First-principles data

The point defect As(Se) (site 1 of 2) in monoclinic ordered PtS0.5SeTe0.5 [Pm] (1 in 8) was studied in PET-OMAD-S (machine-learned potential) (remark: doubtful: it includes the strain energy of another functional's geometry), where its energy of substitution equals 0.3 eV. Within LDA, rhombohedral Sb2SSeTe [R3m] is found to have a calculated minimum direct energy gap of 0.321 eV. The point defect Cu(Ni) in rhombohedral NiO (nickel oxide) [R-3m] (1 in 14) was studied in PBE, where its lattice parameter along the a axis equals 2.972 angstrom, its c lattice constant equals 7.232 angstrom, its ⟨d⟩ from the doped site to its 6 NNs equals 2.159 angstrom and its relative variation of the volume per atom equals 0.308 %. the orthorhombic Pb2OFCl (110) surface [Cmme] (5.3 Å film) was studied in PBE, where its electron affinity equals 2.5 eV. the orthorhombic Ta2VC3 (010) surface [Immm] (4.4 Å film) was studied in PET-OMAD-S (machine-learned potential), where its surface formation energy equals 1.6 J m-2. The point defect Bi(Pt) (site 2 of 2) in orthorhombic PdPtS2 [Pmm2] (1 in 8) was studied in PBEsol, where its energy of substitution equals 0.7 eV. the monoclinic ordered Li2Ge0.5Si0.5S3 (010) surface [Cm] (5.9 Å film) was studied in PBE+D3, where its electron affinity equals 3.4 eV. Within r²SCAN, the NaCl-type lanthanum monotelluride (110) surface (11.3 Å film) (remark: doubtful) is found to have a near-Fermi-level density of states (DOS, window half-width ≈ 0.2 eV) of 0.869 states/eV per atom. A sheet of HfGe3Se6S2 was studied in PET-OMAD-S (machine-learned potential) (remark: doubtful: the cell and its end members may not have kept one structure), where its enthalpy of mixing from the two-dimensional end members Ge2Se3S and Hf2Se3S of the same structure type equals 77.44 meV per atom. Measurements on bulk BN (hexagonal, P63/mmc) find a band gap of 6.0 eV (direct). Within PBE0@PBE, the (10-10) surface of w-BN [P63mc] (13.3 Å film) is found to have a calculated E_gap of 6.0 eV. Within r²SCAN, trigonal Ge5Si [P3m1] is found to have a calculated minimum direct energy gap of 0.418 eV. When bulk InSb (ZnS type, F-43m) is measured, the band gap is 0.17 eV (298 K). The (110) surface of zinc-blende InSb [F-43m] (4.6 Å film) was studied in PBEsol, where its calculated E_gap equals 1.0 eV. hexagonal NbMoN2 [P-6m2] was studied in PBEsol, where its near-Fermi-level density of states (DOS, window half-width ≈ 0.4 eV) equals 0.515 states/eV per atom. The point defect N(O) in cubic BaSrMgTeO6 [F-43m] (8.33% N) was studied in PBEsol0 (remark: doubtful), where its calculated largest eigenvalue gap in the neighborhood of the Fermi level equals 2.513 eV. Within r2SCANh, the point defect S(I) in orthorhombic Cs2PtIBr3 [Amm2] (1 in 4) is found to have a calculated energy separation between the highest filled and lowest empty states of 1.440 eV, a total magnetic moment per cell of 1 μB and a maximum local spin moment of 0.387 μB. Within r²SCAN, the neutral point defect V(As) in rhombohedral ordered In0.5Al0.5As0.5Sb0.5 [R3m] (28-atom cell, from the pure elements) is found to have an E_form of 1.2 eV.